Computed values

Task: estimate the Hartree-Fock result for CaNbVO6 (space group P-1) (P-1 order with 33% unlike pairs).
Answer: onset of the high-absorption region (α ≥ 10/μm) 13.25 eV, spectral reflectance at 589 nm 5.967 %, n at 589 nm 1.647, optical extinction coefficient at a wavelength of 589 nm 0.000, n at 193 nm 1.713 and optical extinction coefficient at a wavelength of 193 nm 0.000

Q: What does HSE give for BaSrSbBr (space group R3m)?
A: The theoretical density is 4.410 g/cc, the ⟨d_NN⟩ is 3.357 angstrom, the a is 4.911 angstrom, the c-axis lattice parameter is 23.08 angstrom and the average nearest-neighbor distance at the 6-coordinate Br site is 3.532 angstrom.

Q: What does GGA-PBEsol give for SrAuNiBiSb (space group P4/nmm)?
A: The E_form is -0.50 eV/atom.

Task: estimate the r²SCAN result for SrCa2Ga4 (space group Immm).
Answer: D(E) averaged from about 0.2 eV below to about 0.2 eV above E_F 0.542 states/eV per atom